When the reaction I* + H* → HI(g) (recombinative desorption) at two top atoms that face each other across a trough (Ge-I and Ge-H) on hydrogen-passivated germanium (110) surface outside the reaction site (1.36 nm² slab cell) is calculated with RPBE//r2SCAN+rVV10 (remark: r2SCAN+rVV10 missed its lab check on barriers; no saddle was found), the forward activation energy is 1.92 eV.

When the etch step OH(g) → OH (on the site's own Si and its neighbour Si), with the surface's Si-Si parted (the first reaction of OH• near the Si-Si back bond of (*Si)(*SiH)2Si(OH)) on Si(110), with one H on each top Si atom (1.25 nm² cell) is calculated with rev-vdW-DF2//r2SCAN+rVV10 (remark: r2SCAN+rVV10 missed its lab check on barriers; a barrierless path may exist; a lower path may exist; another bond may react more easily; semilocal DFT tends to lower or remove radicals' barriers), the activation energy from the initial state is 0.15 eV, the transition-state energy relative to the separated reactants is -2.04 eV and the reverse activation barrier, Ea,rev is 0.14 eV.